Computed values

r2SCAN+rVV10 predicts that a-HfO2 (initially 6.7 OH/nm²) with 1.7 OH/nm² replaced by F (1.20 nm² cell) (remark: one patch of a glass that a learned potential made) has a back bonds broken per computational cell of 0.0. r2SCAN+rVV10 gives N-covered Cu(110) at a coverage of 1.4 N atoms/nm², starting from the clean surface (0.72 nm² cell) a back bonds broken per computational cell of 0.0.